[DFT (PBEsol)] 6H-carborundum in P63mc, niobium replacing silicon (Nb_Si) (site 2 of 3), site fraction 1/24 (remark: doubtful): net μ_spin per cell = 0.125 μB, largest atomic spin magnetic moment = 0.049 μB
[DFT (PBEsol)] RbK3Ag2Sb2 in Pm, neutral K vacancy (site 3 of 3), 32-atom cell (remark: doubtful: the moment doesn't fit the electron count, so bands are partly filled on this k-mesh): net μ_spin per cell = 0.579 μB, largest atomic spin magnetic moment = 0.078 μB
[TM] cinnabar cadmium(II) telluride, nickel replacing cadmium (Ni_Cd), with 16.7% nickel (remark: doubtful: the moment doesn't fit the electron count, so bands are partly filled on this k-mesh): net μ_spin per cell = 1.236 μB, largest atomic spin magnetic moment = 0.755 μB
[HSE06+D3(BJ)] ruthenium triiodide in P-31m, neutral vacant ruthenium site (Vac_Ru), supercell size: 24 atoms: net μ_spin per cell = 8 μB, largest atomic spin magnetic moment = 1.057 μB
[DFT-LDA] ZrCl2I2 in P2/c, sulfur replacing chlorine (S_Cl), site fraction 1/12: net μ_spin per cell = 1 μB, largest atomic spin magnetic moment = 0.252 μB
[r2SCAN meta-GGA] YScCu2Te4 in P2/m, Ti substituting for Y, 1 in 4: net μ_spin per cell = 1 μB, largest atomic spin magnetic moment = 1.042 μB
[DFT (PBEsol)] Sn5Pt5Nb4 in P1, aluminum replacing platinum (Al_Pt) (7-fold site), site fraction 1/10: net μ_spin per cell = 0.958 μB, largest atomic spin magnetic moment = 0.268 μB
[DFT (PBEsol)] FeRuBa2O6 in Fm-3m, nitrogen replacing oxygen (N_O), site fraction 1/24 (remark: not the ground state; doubtful: the cells may be in different spin or electronic states, so their differences needn't come from the stated change): net μ_spin per cell = 21.67 μB
[DFT-LDA] RuCs2Cl2Br4 in I4/mmm, neutral chlorine-on-bromine antisite (Cl_Br), supercell size: 36 atoms: net μ_spin per cell = 7.999 μB, largest atomic spin magnetic moment = 1.406 μB
[HSE06 hybrid DFT] Pd4BiSe in C2/m, Mn substituting for Pd (next to 1 Bi, 7 Pd and 3 Se), 1 in 16: net μ_spin per cell = 4.035 μB, largest atomic spin magnetic moment = 4.414 μB
[r²SCAN+D3(BJ)-ATM] SnSr2Se4 in Ama2, bismuth replacing selenium (Bi_Se) (4-fold site), site fraction 1/16: net μ_spin per cell = 1 μB, largest atomic spin magnetic moment = 0.344 μB
[r2SCAN meta-GGA] Cd2SeTe in Cm, bismuth replacing selenium (Bi_Se) (site 4 of 4), site fraction 1/8: net μ_spin per cell = 1 μB, largest atomic spin magnetic moment = 0.302 μB
[LAK] calcite-type FeBO3 in R-3c, neutral Fe vacancy, 40-atom cell: net μ_spin per cell = 2 μB, largest atomic spin magnetic moment = 4.163 μB
[DFT (PBEsol)] SrAgCrSe3 in P21/m, neutral Se-on-Ag antisite, 24-atom cell (remark: doubtful: the moment doesn't fit the electron count, so bands are partly filled on this k-mesh): net μ_spin per cell = 12.15 μB, largest atomic spin magnetic moment = 2.946 μB
[r2SCAN meta-GGA] LaScNiS3 in P21/m, neutral S vacancy (6-fold site), 24-atom cell (remark: doubtful): net μ_spin per cell = 0.148 μB, largest atomic spin magnetic moment = 0.051 μB
[SCAN+rVV10] germanium disulphide in P42/nmc, copper replacing germanium (Cu_Ge), site fraction 1/8 (remark: doubtful: the moment doesn't fit the electron count, so bands are partly filled on this k-mesh): net μ_spin per cell = 1.446 μB, largest atomic spin magnetic moment = 0.231 μB